HSE run on beta-Ga2O3, (N_{O} + V_{Ga}) complex, on the Ga site with 4 O neighbours at a mean 1.84 Å and the O site with 3 Ga neighbours at a mean 1.87 Å, net spin 2 μB at charge 0 and 1 μB at charge -1 (remark: one charge is never the lowest (negative U); such barriers missed their lab check, and real ones can be far lower) finished: classical activation energy for electron capture at charge 0, from the CC diagram = 0.02 eV, Marcus electron-capture barrier, q = 0 = 0.01 eV
LAK ΔSCF on r²SCAN geometries run on non-crystalline Ga-Zn oxide of metal composition Ga:Zn = 2:1, O atom (neighbours Ga at 1.84 Å (which has 4 O), Ga at 1.87 Å (3 O), Zn at 1.95 Å (4 O); 2.62 Å from the defect) at an O vacancy holding two H (charge 0; as two H on metals; the missing O was bonded to 2 Ga and 1 Zn; nearest metals Ga at 1.7 Å, Ga at 1.9 Å, Zn at 2.0 Å, Zn at 3.0 Å and Ga at 3.1 Å) (remark: not checked against measurements; a learned potential made the glass) finished: O 1s XPS binding energy shift vs. the mean over O atoms in the defect-free film = -0.06 eV
ωB97M-V/C-PCM//B3LYP-D4 run on oxidative attack of aqueous HO2⁻ on the Ge–Sn bond of the GeF3–SnH3 cluster model of GeSn, 3 further explicit waters, etchant at 1 mol/L, multistep oxidation (remark: this method missed its lab check; another path, with a much lower barrier, may be taken instead; a lower path may exist; probably too high, as this functional overestimates saddles with a long O-O bond) finished: Gibbs free energy barrier at 25 °C (largest rise from the reactants or any preceding minimum, including off-path minima) = 79.1 kJ mol⁻¹, log10 of the per-bond transition state theory rate in s⁻¹ at 25 °C in 1 M etchant = -1.1
r²SCAN run on 4H-SiC, (Be_{Si} + O_{i}) complex, 4H polytype, charge 0, on the Si site with 4 C at 1.89 to 1.90 Å, atom: Be with 1 O at 1.50 Å and 2 C at 1.71 Å, part of the defect finished: ground-state partial charge on beryllium from Bader analysis = 1.64 e